DFT results

With GGA-PBEsol, we obtain for neutral V_{Ge} (site 9 of 9) in trigonal ordered Sn0.4375Ge0.5625 (space group P3m1, trigonal) (48-atom simulation cell) (remark: doubtful) a net spin moment of the cell of 0.168 μB and a largest spin moment on one atom of 0.016 μB.

With r²SCAN, we obtain for Ge_{N} (next to 1 C) in orthorhombic copper(I) dicyanamide (space group Cmcm, orthorhombic) (substitution level 1/24) a net spin moment of the cell of 1 μB and a largest spin moment on one atom of 0.096 μB.

Calculations on P_{Mg} in pyrite-type magnesium peroxide (substitution level 1/8) with GAM yield a net spin moment of the cell of 3 μB and a largest spin moment on one atom of 0.325 μB.

Calculations on Mn_{Fe} in monoclinic ferric titanate (space group C2/c, monoclinic) (substitution level 1/8) with r²SCAN yield a net spin moment of the cell of 1 μB and a largest spin moment on one atom of 3.854 μB.

Calculations on P_{O} in monoclinic AgNCO (space group P21/m, monoclinic) (substitution level 1/8) with r2SCAN+D4 yield a net spin moment of the cell of 1 μB and a largest spin moment on one atom of 0.112 μB.

With TM, we obtain for Be_{Ga} (6-fold site) in orthorhombic Ga2GeO5 (space group Pnnm, orthorhombic) (substitution level 1/8) a net spin moment of the cell of 1 μB and a largest spin moment on one atom of 0.635 μB.

Calculations on Mo_{Ga} in gallium phosphide (substitution level 1/16) with GGA-PBEsol yield a net spin moment of the cell of 1 μB and a largest spin moment on one atom of 0.539 μB.

With r²SCAN, we obtain for neutral V_{As} (site 3 of 3) in rhombohedral Al5In2P4As3 (space group R3m, rhombohedral) (42-atom simulation cell) (remark: doubtful) a net spin moment of the cell of 1 μB.

Calculations on a neutral Zr-on-Li antisite (site 2 of 2) in Rb2Li2ZrTe4 (space group C2) (36-atom cell) with mBEEF yield a net spin moment of the cell of 1 μB and a largest spin moment on one atom of 0.231 μB.

Calculations on P_{O} in layered lithium chromium oxide (space group R-3m, rhombohedral) (substitution level 1/14) with LDA (remark: not the ground state) yield a net spin moment of the cell of 20 μB and a largest spin moment on one atom of 2.558 μB.

Calculations on Ti substituting for Zr in ZrTaO4 (space group P-1) (1 in 6) with GGA-PBEsol (remark: doubtful) yield a net spin moment of the cell of 1.079 μB.

With GGA-PBEsol, we obtain for Co_{Cu} (site 1 of 2) in tetragonal Cu2NiPt (space group I-4m2, tetragonal) (6.25% Co doping) (remark: doubtful) a net spin moment of the cell of 4.77 μB.